According to r2SCAN, Ru in an interstitial position (Ruᵢ) in rhombohedral barium titanium oxide has a Bader charge of the Ru atom (defect charge +6) of 1.91 e, a Bader charge of the Ru atom (defect charge +5) of 1.79 e, a Bader charge of the Ru atom (defect charge +4) of 1.59 e, a Bader charge of the Ru atom (defect charge +3) of 1.36 e, a Bader charge of the Ru atom (defect charge +2) of 1.04 e and a Bader charge of the Ru atom (defect charge +1) of 0.74 e.
According to CCSD(T)//ωB97X-D3(BJ), the W(CO)₂(N₂) + CO dissociation channel of the isolated W(CO)₃(N₂) molecule (remark: not checked against measurements) has a bond dissociation energy at 0 K of 2.37 eV.
At the r²SCAN+rVV10 level, one H2O molecule in TiO₂ with an amorphous structure (at one cell's bottleneck, in a ring of 7 Ti and 7 O atoms, centred 1.6 Å from the nearest atom of the undisturbed glass, closest contact H to O 1.48 Å, at the transition state) (remark: a learned potential made the glass; bonds of the glass change; for the intact gas, which may also react with the glass; a lower path may be missing) shows a harmonic wavenumber of the guest with the glass held still (highest mode) of 3060 cm-1, a harmonic wavenumber of the guest with the glass held still (2nd highest mode) of 3020 cm-1, a harmonic wavenumber of the guest with the glass held still (3rd highest mode) of 1600 cm-1, a harmonic wavenumber of the guest with the glass held still (4th highest mode) of 940 cm-1, a harmonic wavenumber of the guest with the glass held still (5th highest mode) of 770 cm-1 and a harmonic wavenumber of the guest with the glass held still (6th highest mode) of 710 cm-1.
At the LAK on r²SCAN geometries level, a Zn atom (bonded to 4 O; 3.32 Å from the defect) at an O vacancy (charge 0; the missing O was bonded to 1 In, 1 Ga and 2 Zn; nearest metals Ga at 1.4 Å, Zn at 1.6 Å, Zn at 1.7 Å, In at 2.7 Å and Zn at 3.3 Å) in amorphous phase of In-Ga-Zn-O with 5:1:6 cation stoichiometry (remark: such values missed their lab check; a learned potential made the glass; the sign means little, as η is near 1) shows a quadrupole coupling C_Q of ⁶⁷Zn of 17.6 MHz.
At the CCSD(T)//ωB97X-D3(BJ) level, the gas-phase formation of Ti(NH₂)₃Br and HBr from Ti(NH₂)₂Br₂ and NH₃ by protonolysis (remark: the same calculation in ωB97M-V missed its lab check on transition metals' reaction enthalpies) shows a reaction enthalpy at 298 K of 78.6 kJ/mol.
At the HSE06 level, near-interfacial V_O defect with one H atom added, a-SiO₂ on a-InGaZnO₄ (3.1 Å from interface 2 on the amorphous InGaZnO₄ side) (remark: one site in one model; the passivant doesn't stay bonded at the defect; its depth differs with its charge) shows a net spin moment (charge state +2) of 1 μB, a length of the H atom's shortest bond, to O (charge state +2) of 0.984 Å, an intrinsic atomic orbital (IAO) charge of the H atom (charge state +2) of 0.36 e and a largest Hirshfeld spin of one atom, on In (charge state +2) of 0.35 μB.
According to PBEsol ΔSCF on r²SCAN+rVV10 geometries, a Cl atom (bonded to Si of the surface) of reacted BCl3 (split into CH3BCl2 (with CH3 from the slab, with no bond to the surface) and Cl (on Si)) on amorphous SiO₂ bearing 2.1 trimethylsiloxy (OSiMe3) groups and 2.1 OH per nm² (at a coverage of 0.69/nm²) (remark: its lab check passed, but had no case like this; one small patch, and a learned potential made the glass; the surface is metastable, as it has a lower form; other products may be lower) has a core-level Cl 2p3/2 binding energy (from the vacuum level of the adsorbate-free surface, calibrated to one measured line) of 204.52 eV.
At the ωB97X-D3(BJ) level, the abstraction saddle point of the gas-phase reaction WOF₄ + SiCl₃ → WOF₃ + SiCl₃F (on the doublet potential energy surface) shows a F-Si Mayer bond order (additional bond between the two reactants) of 0.22, a total Hirshfeld charge on the first reactant's atoms of -0.14 e and a net spin population on the first reactant's atoms of 0.45.
At the r²SCAN+rVV10//rev-vdW-DF2 level, the reaction Al(CH3)3* → Al(CH3)2* + CH3* on Ru(0001) precovered with 9.8 O per nm² (1.02 nm² cell) (remark: the same calculation in rev-vdW-DF2 missed its lab check on clean surfaces' barriers; an adsorbed state may be short-lived; no saddle, as the path falls straight to the products) shows an energy of the proposed path's top above the adsorbed reactant of 0.09 eV.
According to HSE06-D3(BJ)//r²SCAN+rVV10, the etch step Br2(g) → Br (held as an anion, near the surface but with no covalent bond to it) + Br (on the site's own Si and its neighbour Si), with the surface's Si-Si (the named bond) parted (the first reaction of Br2 near the Si-Si chain bond of (*Si)(*SiH)SiBr2; once the site has reacted with 1 HBr) on H-covered Si(110) with one adatom bound to each topmost Si (simulation box with 1.25 nm² in-plane area) (remark: r2SCAN+rVV10 missed its lab check on barriers; another bond may react more easily) has an activation barrier (from the adsorbed state) of 0.64 eV, a transition-state energy (relative to the separated reactants) of 0.22 eV, a reverse barrier of 0.39 eV and an overall barrier (largest rise from any state to a later one) of 0.64 eV.
At the ωB97M-V//r²SCAN+rVV10 level, the reaction O-AlMe(OiPr)* + O3 → O-AlMe(OCMe2-OOOH)* (oxidant's insertion; following O-H* + AlMe2(OiPr) → O-AlMe(OiPr)* + CH4; the grafted Al is bonded to one O and one OH of the surface) on hydroxylated alpha-Al₂O₃ (0001) surface with 15.3 bridging OH groups per square nanometre (slab model with a 1.37 nm² lateral cell) (remark: not checked against measurements; an electron probably moves on adsorption; its electronic state is in doubt; the surface has already gained unpaired spins) shows an adsorption energy before reaction (negative if bound) of -1.17 eV.
According to HSE06 (partly with r²SCAN force constants) + T-matrix and Boltzmann transport, Ni substituting for Ga (Ni_Ga) in cubic gallium monoarsenide (neutral charge state, spin magnetic moment 3 μ_B) (remark: the same calculation in r2SCAN missed its lab check; leaves out scattering by the defect's spin or reorientation; from a small supercell, whose images affect the defect strongly) has a threshold defect concentration (lowering the lattice thermal conductivity at 300 K by 10%) of 1.1e+19 cm⁻³ and a threshold defect concentration (lowering the lattice thermal conductivity at 300 K by 50%) of 2.2e+20 cm⁻³.
At the r²SCAN+rVV10 level, an F atom (in BF2; bonded to B) of reacted BF3 (split into BF2 (on Al and N) and F (on Al)) on bare AlN(101̄0) surface (at a coverage of 1.08/nm²) (remark: other products may be lower) shows a bond length F-B of 1.30 Å and a height above the adsorbate-free surface's top heavy atom of 2.6 Å.
At the RPBE//r²SCAN+rVV10 level, the reaction O-H* + (O)2GaMe* → (O)3Ga* + CH4 (later ligand exchange; following O-H* + GaMe3 → O-GaMe2* + CH4 and then O-H* + O-GaMe2* → (O)2GaMe* + CH4; the grafted Ga is bonded to three O of the surface) on monoclinic HfO₂(001) bearing 7.6 bridging OH per nm² (hydroxylated) (simulation box cross-sectional area: 1.06 nm2) (remark: not checked against measurements; may be largely strain) shows a reaction energy (to the separated products) of 1.08 eV, a reaction energy (to the adsorbed products, before desorption) of 1.17 eV and a desorption energy of the gaseous product of -0.08 eV.
According to HSE06, O on S's site in Ge4Se3S (P-1) (an ordered alloy) has a distance from the O atom to its nearest neighbour, Ge (charge 0) of 1.99 Å and a displacement of the O atom from the lattice site (charge 0) of 0.52 Å.
At the r²SCAN on HSE06 geometries level, an O–Si defect pair (O_N–Si_B) in boron nitride (F4̄3m) (charge +1, spin 1/2, about Cs symmetry, nucleus: B with 4 N at 1.53 to 1.57 Å, 2.51 Å from the atom with the most spin, mean of 2 alike) (remark: this charge is never the stable one; in a test radical the isotropic part was over 25% off the all-electron value) shows an isotropic ¹¹B hyperfine coupling a of 12.5 MHz and an axial ¹¹B hyperfine coupling b (A∥ = a + 2b) of 0.84 MHz.
According to r²SCAN+rVV10, a surface O atom (bonded to H and Zr; accepting an H bond from O; 0.4 Å above the adsorbate-free surface's top heavy atom) beside intact adsorbed SiH(NMe2)3 on surface-hydroxylated m-ZrO₂(1̄11) (4.5 OH_br/nm²) (at a coverage of 0.75/nm²) (remark: a bond of the surface opens) has a bond length O-H of 0.96 Å, a bond length O-Zr of 2.07 Å and a hydrogen-bond length from H to its acceptor (accepted from O) of 1.94 Å.
At the r²SCAN on HSE06 geometries level, Tc substituting for Ti (Tc_Ti) in tetragonal strontium titanium oxide (charge +2, spin 1/2, about C1 symmetry, nucleus: O with 1 Tc at 1.88 Å, 1 Ti at 2.10 Å and 2 Sr at 2.75 to 2.76 Å, 1.88 Å from the atom with the most spin) (remark: some of the distortion may be the host's own; in a test radical the isotropic part was over 25% off the all-electron value) shows an isotropic ¹⁷O hyperfine coupling a of -10.4 MHz and an axial ¹⁷O hyperfine coupling b (A∥ = a + 2b) of -15.0 MHz.
At the r2SCAN level, an ordered alloy with Os on 1 of 16 Mo sites in molybdenum (Im3̄m) (neutral Mo₁₅Os supercell, space group Pm-3m, uniaxial tension along [100], transverse stresses relaxed) shows a transverse strain (along [010], at 1% tensile strain) of -0.3 %, a transverse strain (along [010], at 2.5% tensile strain) of -0.6 %, a transverse strain (along [010], at 5% tensile strain) of -1.3 %, a transverse strain (along [010], at 7.5% tensile strain) of -1.9 %, a transverse strain (along [010], at 10% tensile strain) of -2.6 % and a transverse strain (along [010], at 11.2% tensile strain) of -3.0 %.
At the LC-ωPBE-D3(BJ)/SMD//B3LYP-D4 level, the aqueous cleavage of the Si-Si bond of SiF3-Si(SiH3)(GeH3)2 (a cluster model of SiGe) by water (3 further explicit waters, in pure water, associative path) (remark: this method missed its lab check) shows a Gibbs energy of the reactant complex relative to the separated reactants (25 °C) of 26.9 kJ/mol, a Gibbs energy of the first transition state relative to the separated reactants (Si-O forms and H transfer, 25 °C) of 58.7 kJ/mol, a Gibbs energy of the intermediate relative to the separated reactants (adduct, 25 °C) of 5.8 kJ/mol, a Gibbs energy of the second transition state relative to the separated reactants (Si-Si breaks and 2 H transfers, 25 °C) of 91.8 kJ/mol and a Gibbs energy of the product complex relative to the separated reactants (25 °C) of -67.2 kJ/mol.
At the G0W0@ωB97X-D3(BJ)//ωB97X-D3(BJ) level, gaseous SMe (name: methanethiyl radical) (remark: not checked against measurements) shows a binding energy of occupied level 1 (counted from the highest, with levels of like energy grouped) of 9.3 eV, a binding energy of occupied level 2 (counted from the highest, with levels of like energy grouped) of 9.8 eV, a binding energy of occupied level 3 (counted from the highest, with levels of like energy grouped) of 10.9 eV, a binding energy of occupied level 4 (counted from the highest, with levels of like energy grouped) of 12.9 eV, a binding energy of occupied level 5 (counted from the highest, with levels of like energy grouped) of 13.3 eV and a binding energy of occupied level 6 (counted from the highest, with levels of like energy grouped) of 15.1 eV.
At the r²SCAN on HSE06 geometries level, a B–Cl defect pair (B_Si–Cl_C) in 4H-carborundum (4H polytype, charge +1, spin 1/2, on the hexagonal site of C and the quasi-cubic site of Si, about C1 symmetry, nucleus: Cl with 3 Si at 2.20 to 2.48 Å and 1 B at 2.36 Å, part of the defect, 2.48 Å from the atom with the most spin) (remark: the isotropic part lacks core polarization; in a test radical the isotropic part was over 25% off the all-electron value) shows an isotropic ³⁵Cl hyperfine coupling a of 57.0 MHz and an axial ³⁵Cl hyperfine coupling b (A∥ = a + 2b) of 1.59 MHz.
At the HSE06 level, Co substituting for Y (Co_Y) in bixbyite yttrium(III) oxide (yttrium site having 6 oxygen neighbours, mean distance 2.28 Å, excess of spin-up over spin-down worth 5 μB at charge +3 and 6 μB at charge +2) (remark: the same atoms are lower as another defect; may be a broken-symmetry spin state; the spin is unsure) shows a mass-weighted displacement ΔQ between the charge states (+3/+2) of 2.84 amu^½ Å and a largest displacement of an atom between the charge states (+3/+2) of 0.23 Å.
At the PBEsol level, a supported Fe_5 cluster on a single layer of MoSe₂ (lowest-energy isomer identified, without surface reaction) (remark: the same calculation in r2SCAN+rVV10 missed its lab check; the flat form isn't level) shows a binding energy per atom against isolated adatoms (positive if bound) of 0.95 eV, an energy per atom relative to the bulk metal of 2.30 eV and a binding energy per atom against free atoms (positive if bound) of 3.36 eV.